Simulation summary

NaCd2Zn2P3 (space group R-3m) by r2SCAN shifted to the HSE06 gap => refractive index at long wavelengths 3.15, electronic permittivity 9.92, refractive index at 589 nm 3.68, birefringence at long wavelengths 0.189, birefringence at 589 nm 0.147, onset of direct absorption at 1 per μm 1.14 eV
Pd2VTe3 (space group P2_1/m) by r2SCAN+rVV10 => largest spin moment within a sphere 1.26 μB
YAg2 (space group I4/mmm) by r²SCAN => states at the Fermi level 0.38 per eV per atom
Zn3CoAl8O16 (space group P-4m2) by HSE06 => calculated band gap 5.0 eV
SrTiO3 (space group Imma) by GW (G0W0@r2SCAN) => calculated band gap 3.7 eV; vs experiment: SrTiO3 (Pm-3m): band gap = 3.2 eV (298 K)
Fe2Pd5Pt (space group Pbam) by r²SCAN => resistivity times mean free path along worst axis 14.1 ×10⁻¹⁶ Ω m², spin polarisation of current 61 %
Y4Sn2Sb (space group I-42d) by r²SCAN => field gradient Vzz (Y) -1.37 ×10²¹ V/m², field gradient's asymmetry (Y) 0.74, field gradient Vzz (Sn) 6.41 ×10²¹ V/m², field gradient's asymmetry (Sn) 0.14, field gradient Vzz (Sb) 9.53 ×10²¹ V/m², field gradient's asymmetry (Sb) 0.00
SiBiP (space group P3m1) by r2SCAN+rVV10 => volume 25 Å³ per atom
Cs2YbBr4 (space group I4/mmm) by HSE06 => calculated band gap 2.9 eV
C6H3Br3N2 (space group Pca21) by r2SCAN+rVV10 => electron effective mass 2.30 electron masses
LaMnRuC2 (space group I-4m2) by r²SCAN => field gradient Vzz (La) -14.3 ×10²¹ V/m², field gradient's asymmetry (La) 0.00, quadrupole coupling size (La) 71.3 MHz, highest NQR line (La) 15.3 MHz, field gradient Vzz (Mn) 5.95 ×10²¹ V/m², field gradient's asymmetry (Mn) 0.00
BaCaPd (space group Pmma) by r2SCAN+rVV10 => absorption of a small sphere in water (400 to 700 nm) 31 μm²/μm³, absorption of a small sphere in water (700 to 1350 nm) 7.4 μm²/μm³
Ra(HF2)2 (space group Fddd) by r²SCAN => energy above hull 0.0 meV/atom, cohesive energy 4.12 eV/atom, density 4.50 g/cm³, formation energy with spin-orbit coupling -2.741 eV/atom
Co6Ga5Ge (space group Cmmm) by r²SCAN => elastic constant (C11) 315 GPa, elastic constant (C12) 106 GPa, elastic constant (C13) 146 GPa, elastic constant (C22) 312 GPa, elastic constant (C23) 147 GPa, elastic constant (C33) 255 GPa
Ba2N2Te (space group C2/c) by r2SCAN+rVV10 => electron mass (along b) 0.59 m_e, electron mass (along a) 1.4 m_e, electron mass (normal to the ab plane) 3.1 m_e
Y6RuSn2 (space group P-62m) by r²SCAN => mean Bader basin volume (Y) 19.4 Å³, mean Bader basin volume (Ru) 44.0 Å³, mean Bader basin volume (Sn) 44.3 Å³